Calculated properties

| Formula | Symmetry | Case | Method | Result |
|---|---|---|---|---|
| SrNiSn2Si | I4mm | - | PET-OMat-S (machine-learned potential) | lowest q = 0 optical phonon frequency ν<sub>opt</sub> (minus sign if imaginary) 92.66 cm-1 |
| Zr<sub>3</sub>TiP<sub>2</sub>Se<sub>4</sub> | Pm | - | r²SCAN+D3(BJ) | lowest q = 0 optical phonon frequency ν<sub>opt</sub> (minus sign if imaginary) 90.08 cm-1 |
| MoSi2-type Au<sub>2</sub>Al | I4/mmm | +1% biaxial strain in the (001) plane, other dimensions held | PBEsol+SOC | lowest q = 0 optical phonon frequency ν<sub>opt</sub> (minus sign if imaginary) 88.17 cm-1 |
| Hf2CoN | Cmcm | -2.4% uniaxial strain along [010] | PET-MAD-S 1.6 (machine-learned potential) | lowest q = 0 optical phonon frequency ν<sub>opt</sub> (minus sign if imaginary) 56.49 cm-1 |
| Pb<sub>2</sub>Zn<sub>3</sub>S<sub>2</sub>Se<sub>3</sub> | R3m | on the lattice of Hg2Zn3S2Se3 | PBEsol | lowest q = 0 optical phonon frequency ν<sub>opt</sub> (minus sign if imaginary) -49.80 cm-1 |
| silver indium selenide AgInSe<sub>2</sub> | R-3m | -0.75% uniaxial strain along [1-100] | r2SCAN | lowest q = 0 optical phonon frequency ν<sub>opt</sub> (minus sign if imaginary) 31.45 cm-1 |
| Be2Mg2Se3Te | R3m | +2% uniaxial strain along [1-100] | PBEsol | lowest q = 0 optical phonon frequency ν<sub>opt</sub> (minus sign if imaginary) 21.57 cm-1 |
| NaAgMgSnS<sub>4</sub> | I-4 | - | MACE-MPA-0 (machine-learned potential) | lowest q = 0 optical phonon frequency ν<sub>opt</sub> (minus sign if imaginary) 55.31 cm-1 |
| scandium silver tungsten oxide ScAgW<sub>2</sub>O<sub>8</sub> | I-4m2 | at 7.5 GPa | r2SCAN | lowest q = 0 optical phonon frequency ν<sub>opt</sub> (minus sign if imaginary) -64.74 cm-1; mean high-frequency relative permittivity 4.377; n<sub>avg</sub> (long-wavelength limit, mean over directions) 2.092 |
| lithium copper bismuth sulfide LiCu<sub>2</sub>BiS<sub>4</sub> | I-42m | +1.5% biaxial strain in the (001) plane, other dimensions held | HSE06 | lowest q = 0 optical phonon frequency ν<sub>opt</sub> (minus sign if imaginary) 70.84 cm-1 |
| Li2SnO3 | Cmmm | - | PET-OMat-S (machine-learned potential) | lowest q = 0 optical phonon frequency ν<sub>opt</sub> (minus sign if imaginary) 215.0 cm-1 |
| Be2Cd3SeS4 | Cm | - | PET-MAD-S 1.6 (machine-learned potential) | lowest q = 0 optical phonon frequency ν<sub>opt</sub> (minus sign if imaginary) 41.81 cm-1 |